First-principles data

| Crystal | Symmetry | System | Method | Remark | Result |
|---|---|---|---|---|---|
| Zr4Cr2IrRh | P4/mmm | - | OFR2 | doubtful: it includes the strain energy of another functional's geometry | E_f -0.37 eV/atom |
| SrGeS2 | P4/mmm | - | DFT-PBEsol | - | E_f -1.14 eV/atom |
| La2CI2 | P-3m1 | - | r2SCAN+rVV10 | - | calculated energy gap 0.51 eV |
| AlTaO4 | P21/c | - | MS0 | - | calculated energy gap 3.99 eV |
| Pt2Al | P63/mmc | - | DFT (LDA) | - | average DOS within approximately ±0.2 eV of the Fermi level 0.336 states/eV per atom |
| WGe2 | P6222 | - | WC | - | average DOS within approximately ±0.2 eV of the Fermi level 0.306 states/eV per atom |
| HfFeMg4 | F-43m | - | HISS | not the ground state | maximum local spin moment 3.430 μB |
| Sn7S5Se2 | C2/m | - | DFT-PBEsol | - | E_f -0.46 eV/atom |
| BaRh3Sn2 | P6/mmm | - | r2SCAN-L | - | average DOS within approximately ±0.2 eV of the Fermi level 0.364 states/eV per atom |
| AgCo4 | I4/m | on the lattice of IrCo4 | DFT-PBEsol | - | total magnetic moment per atom 1.27 μB per atom |
| ordered Ta0.25Nb0.75N | C2/m | - | PET-OMat-S (machine-learned potential) | - | atomic volume 10.9 Å³/atom |
| CdNi5 | Cmmm | - | SevenNet-0 (machine-learned potential) | - | VRH shear modulus G 43.35 GPa; VRH Young's modulus 118.5 GPa; ν (Hill average) 0.367; polycrystalline longitudinal sound velocity 4.739 km s⁻¹; transverse sound velocity vt of the polycrystalline aggregate 2.175 km s⁻¹; θD from elastic constants 316.4 K |
| Ti2ZrCo3 | P4/mmm | - | DFT-PBEsol | - | ρ 7.478 g/cm³; avg. NN distance rNN 2.524 Å; unit-cell edge length a 2.916 Å; c 9.499 Å; mean distance between the titanium site and the 8 closest atoms 2.497 Å |
| TiCoNiZn | F-43m | - | PET-OMat-S (machine-learned potential) | - | VRH shear modulus G 47.46 GPa; VRH Young's modulus 129.6 GPa; elastic stiffness c11 180.1 GPa; elastic stiffness c12 149.6 GPa; elastic stiffness c44 96.64 GPa; ν (Hill average) 0.365 |
| SbPS | P4/nmm | lattice fixed to that of SbPSe | SCAN+rVV10 | - | average DOS within approximately ±0.2 eV of the Fermi level 0.368 states/eV per atom |
| Ta4Mn | I4/m | - | DFT-HSE06 | - | atomic volume 16.7 Å³/atom |
| TiSn2S6 | P-31m | lattice fixed to that of HfSn2S6 | HSEsol | - | calculated direct band gap 1.037 eV |
| ordered GaP0.6As0.4 | C2 | -3% (010) biaxial strain, out-of-plane dimension fixed | rSCAN | - | electron band mass 0.30 m_e |
| K2LiYb3S6 | C2/m | - | DFT-r2SCAN | doubtful: a missing or small moment may come from starting with too little spin, or none | average DOS within approximately ±0.4 eV of the Fermi level 2.669 states/eV per atom |
| RuFeP4 | P2/m | - | B1WC | doubtful: the k-points may have missed a band edge, or a crossing of bands | calculated direct band gap 1.912 eV |
| ScBi2O4Cl | P4/mmm | - | DFT-PBEsol | - | E_f -2.02 eV/atom |
| HfSn2SiO8 | Pmmm | - | SevenNet-0 (machine-learned potential) | - | E_f -2.24 eV/atom |
| Ni2CuPb | Fm-3m | - | RPA@r2SCAN | - | E_f 0.10 eV/atom |
| SrCd2Sn2 | P21/m | - | DFT-PBEsol | - | E_f -0.37 eV/atom |